Simulation summary

Compound & Space group & System & Theory & Remark & γ_surf [J m-2] \\
\hline
monoclinic InBNP (010) surface & No. 8 & 6.0 Å thick film & vdW-DF2 & doubtful: it includes the strain energy of another functional's geometry & -0.36 \\